Computed values

We ran harmonic transition-state theory on optB88-vdW//rev-vdW-DF2 on the elementary step Ru(CO)4* + O* → Ru(CO)3* + CO2* on Ru(0001) (remark: the same calculation in rev-vdW-DF2 missed its lab check on barriers; only an estimate, as no saddle converged) and found that its log10 of the forward rate constant in site⁻¹ s⁻¹ at 200 °C and unit coverages is -4.2, its log10 of the forward rate constant in site⁻¹ s⁻¹ at 300 °C and unit coverages is -1.1, its log10 of the forward rate constant in site⁻¹ s⁻¹ at 400 °C and unit coverages is 1.1 and its log10 of the reverse rate constant in s⁻¹ at 300 °C, per site at unit coverages is 6.6. We ran harmonic transition-state theory on RPBE//rev-vdW-DF2 on BCl3* → BCl2* + Cl* on Mo(321) (remark: a reactant or product has no intact minimum) and found that its base-10 logarithm of the forward reaction rate constant in s⁻¹ at 200 °C is 12.3, its base-10 logarithm of the forward reaction rate constant in s⁻¹ at 300 °C is 12.4, its base-10 logarithm of the forward reaction rate constant in s⁻¹ at 400 °C is 12.5 and its log10 of the fraction of gas-phase collisions with the surface that lead to reaction at 300 °C is 0.0.